Computed values

- Li6Al in R-3m, (0001) surface: RPBE (remark: on (0001), with the saddle 1.47 eV below the gas) DFT-RPBE CO$_2$ dissociation barrier starting from the gas-phase molecule 0.00 eV